Computed values

- beta-gallium(III) oxide (space group C2/m, no. 12), defect pair of a missing gallium atom and oxygen-site nitrogen (v$_\text{Ga}$–N$_\text{O}$), Ga site with 4 O neighbours at a mean 1.84 Å and O site with 3 Ga neighbours at a mean 1.87 Å, magnetic moment 1 μ_B at q = -1 and 0 μ_B at q = -2, metastable configuration at q = -2: HSE06 (remark: one charge is never the lowest (negative U)) trap level E$_t$ − E$_v$ (-/2-) 3.88 eV, trap depth E$_c$ − E$_t$ (-/2-) 0.33 eV
- zincite (zinc(II) oxide), zinc-site osmium (Os$_\text{Zn}$), lowest formation energy configuration for each q: HSEsol (remark: the spin is unsure; not checked against measurements) trap level E$_t$ − E$_v$ (2+/+) 2.47 eV, dε(+2/+1)/dP, referenced to the VBM -16 meV/GPa, pressure coefficient of the depth of the (+2/+1) charge transition level below the conduction band edge 30 meV/GPa